Simulation summary

reaction Mo(N(CH3)2)2(NH2)* → Mo(N(CH3)2)(NH2)* + N(CH3)2* on Mo/N-terminated β-Mo2N(001) by RPBE//rev-vdW-DF2 (remark: this method puts whole depositions too far uphill) → ΔE of reaction with adsorbates at infinite separation 0.24 eV
c-diindium trioxide, (Zn_In + Vac_In) complex, charge -1, spin 1/2, on the In site with 6 O at a mean 2.18 Å and the In site with 6 O at a mean 2.19 Å, about C1 symmetry, nucleus: In with 6 O at 2.14 to 2.35 Å, 3.21 Å from the atom with the most spin by hybrid DFT (HSE06) (remark: the isotropic part lacks core polarization) → ¹¹⁵In HFC tensor principal value closest to zero -35.5 MHz, ¹¹⁵In A-tensor principal component (middle in magnitude) -36.8 MHz, principal ¹¹⁵In hyperfine coupling constant of largest magnitude -38.1 MHz